{"compound": "AsSeCl", "space_group": "P21/c", "method": "HSE06 hybrid DFT", "calculated E_gap [eV]": 2.04}
{"compound": "Ca7Cu8MgN8", "space_group": "I-4m2, No. 119", "method": "HSE06 hybrid DFT", "calculated E_gap [eV]": 1.46}